DFT results

At the GGA-PBE level, cubic PbTiO3 [Pm-3m] shows a lowest ω_opt(Γ) (< 0 if imaginary) of -189.4 cm-1 and a direction-averaged optical dielectric constant of 8.499. Experimentally, PbTiO3 (P4mm) has an electronic permittivity of 6.25.